[BEEF-vdW] Eu4PdCuZn2 (P-6m2): spin polarization P close to the Fermi level = 47.36 %, largest local magnetic moment (spin contribution) = 6.731 μB